Simulation summary

| Crystal | Symmetry | Theory | Result |
|---|---|---|---|
| tetragonal CaPdGa2Pb | I4mm, No. 107 | PET-OMat-S (machine-learned potential) | volume per atom 23 A^3/atom |
| monoclinic AgBi2PO6 | P2/m, No. 10 | LDA | volume per atom 14 A^3/atom |
| orthorhombic Pt5PdSi3 | Amm2, No. 38 | r2SCAN | unit-cell parameter a 3.588 Å; unit-cell edge length b 11.34 Å; c-axis lattice parameter 6.398 Å; ρ_calc 14.88 g/cm³; nearest-neighbor distance averaged over all atoms 2.418 Å |
| monoclinic Cd2BN2Cl | C2/c, No. 15 | r²SCAN-L | volume per atom 18 A^3/atom |